Computed values

crystal; symmetry; case; lab value; theory; remark; result
trigonal CoLiRb2Cl6; No. 164; -; -; DFT-PBEsol; doubtful; conduction-band effective mass 1.92 m₀
hexagonal Mo5Ge3C; No. 193; tungsten substitutional on molybdenum (W_Mo) (8-fold site), substituted fraction x = 1/20; -; DFT-PBEsol; -; substitution energy 0.59 eV
orthorhombic ZnSnMg2O4; No. 25; copper substitutional on zinc (Cu_Zn), substituted fraction x = 1/4; -; r2SCAN+D3(BJ)-ATM; -; substitution energy 1.91 eV
(110) tetragonal PdRhSc2 surface; No. 123; 4.5 Å thick film; -; r2SCAN+SOC; -; work function Φ 3.57 eV
MoVS4; -; neutral V-on-Mo antisite in a sheet, 36-atom cell; -; WC; -; DOS near EF (about ±0.4 eV) 0.570 states/eV per atom
tetragonal Ru2Sc3Mg; No. 123; silver substitutional on magnesium (Ag_Mg), 25% Ag-doped; -; HISS; -; DOS near EF (about ±0.4 eV) 0.437 states/eV per atom
(001) monoclinic Ni2Co5 surface; No. 12; 10.8 Å thick film; -; AM05; doubtful: it includes the strain energy of another functional's geometry; surface energy 3.29 J/m2
tetragonal Mn2YbGe2; No. 139; -; -; DFT-HSE06; -; calculated Eg 0.00 eV
B-tantalum pentoxide; No. 15; cerium substitutional on tantalum (Ce_Ta), substituted fraction x = 1/12; -; DFT-PBEsol; -; substitution energy 1.91 eV
(100) tetragonal Ag2Pd5Sc surface; No. 139; 8.0 Å thick film; -; WC; -; DOS near EF (about ±0.2 eV) 0.515 states/eV per atom
Mg4NiO5; C2/m; (100) surface, 12.8 Å film; -; rigid-ion Morse (force field); -; surface energy 2.86 J/m2
orthorhombic RuV3Nb2; No. 65; -; -; DFT-PBEsol; doubtful: two programs disagree under PBEsol; "index of refraction n for 589 nm light 3.053; absorption index k at 589 nm 3.951"
tetragonal InMg2SrGe; No. 107; neutral strontium-site vacancy (V_Sr), 25-site supercell, all Δμ = 0 relative to the elemental phases; -; MACE-MPA-0 (machine-learned potential); -; energy of formation 2.47 eV
BeZn2S3; Imm2; (010) surface, 21.9 Å film; -; DFT-r2SCAN; -; ionisation energy 6.26 eV
hexagonal La2RbCsO4; No. 187; neutral rubidium antisite on the cesium site (Rb_Cs), 32-site supercell, all Δμ = 0 relative to the elemental phases; -; PBEsol+D3; doubtful: it includes the strain energy of another functional's geometry; energy of formation 0.05 eV
cubic Al4TaSc; No. 216; hafnium substitutional on scandium (Hf_Sc), substituted fraction x = 1/4; -; DFT-PBEsol; -; DOS near EF (about ±0.4 eV) 0.346 states/eV per atom
(010) orthorhombic VMoW2O8 surface; No. 35; 6.8 Å thick film; -; DFT-HSE06; -; net magnetization 0.08 μB/atom
(100) tetragonal ordered AlP0.8Sb0.2 surface; No. 82; 4.4 Å thick film; -; r2SCAN+rVV10; -; ionisation energy 5.27 eV
triclinic CdLi2SiSeS2Te; No. 1; -; -; HSE12; -; calculated Eg 3.02 eV
tetragonal Al6GaYN8; No. 111; neutral nitrogen-site vacancy (V_N) (next to 3 Al and 1 Ga), calculated in a cell of 32 atoms; -; DFT-r2SCAN; -; "average displacement of first-nearest-neighbor atoms away from the defect site -0.014 angstrom; displacement d_max of the most displaced host atom 0.212 angstrom"
monoclinic MoNbHf4C4N2; No. 5; -; -; r2SCAN+SOC; -; DOS near EF (about ±0.4 eV) 0.328 states/eV per atom
(110) tetragonal PtCo4 surface; No. 87; 12.0 Å thick film; -; DFT-r2SCAN; -; work function Φ 4.15 eV
anatase titanium dioxide; No. 141; palladium substitutional on titanium (Pd_Ti), substituted fraction x = 1/10; undoped TiO2 (anatase, I41/amd): band gap = 3.2 eV (bulk); DD-RSH-CAM; -; "calculated largest spacing between adjacent energy levels near the Fermi level 4.301 eV; calculated gap between the highest occupied and lowest unoccupied levels 4.301 eV"
(100) tetragonal CdNaK2F6 surface; No. 87; 6.0 Å thick film; -; DFT-r2SCAN; -; "average nearest-neighbor distance 2.198 angstrom; extent of the slab's atomic coordinates along the surface normal 5.286 angstrom; minimum nearest-neighbour distance 2.054 angstrom"